First-principles data

r2SCAN+U gives CrFeO4 (space group I4_1md) a maximum spin polarization of the current over all directions of 0.0 %, a maximum altermagnetic splitting ΔE_max of 0.00 eV, a mean altermagnetic spin-splitting energy ⟨ΔE⟩ of 0.000 eV and an altermagnetic (AM) stabilisation energy ΔE = min(E_non-AM) − min(EAM) of -128.6 meV per magnetic atom.